Computed values

Q: What does r2SCAN give for sodium aluminate (I4̄2d) (remark: without LO-TO splitting)?
A: The highest optical phonon frequency at Γ is 811 cm⁻¹.

Task: estimate the r²SCAN+rVV10 result for KNbTe2 (P63/mmc).
Answer: B0 50 GPa

Q: What does HSE06 give for BeCdO₂ (I4̄2d)?
A: The calculated Eg^dir is 3.03 eV, the calculated band-gap energy (incl. SOC) is 2.93 eV, the crystal density is 6.15 g/cm^3 and the energy above the convex hull of competing phases is 101 meV atom⁻¹.

Task: estimate the r2SCAN result for the (11-21) surface of Mg2SiO4 (P-3m1) (remark: perhaps lowered by a distortion).
Answer: surface energy 1.70 J/m2

Q: What does r2SCAN give for Ga₆In₃N₂O₁₂Sc (P3m1)?
A: The ΔHf is -1.94 eV atom⁻¹.

Q: What does HSE06 give for Na₃Nb₂O₆Ta (P6₃/mmc)?
A: The calculated Eg^dir is 2.24 eV.

Task: estimate the r2SCAN result for magnesium metaborate (P2₁).
Answer: magnetization M 0.00 Bohr magnetons per atom

Q: What does HSE06 give for Cu₃Po₄Ta (P4̄3m)?
A: The calculated band gap is 1.42 eV.

Q: What does r2SCAN give for a (112̄3)-oriented surface of AlAsCdGe₃SSi₃ (R3m)?
A: The surface energy is 1.02 J/m2.

Q: What does r²SCAN+U give for CoO₈Ta₂Ti (Immm)?
A: The crystal density is 7.37 g/cm^3 and the energy above the convex hull of competing phases is 40 meV atom⁻¹.

Q: What does r2SCAN give for F₃Nb₂O₃ (F4̄3m)?
A: The average volume per atom is 19.4 Å³ per atom.

Q: What does r²SCAN+rVV10 give for a (0 1 0)-oriented surface of LuS₂ (Pnma)?
A: The surface energy is 0.76 J/m2.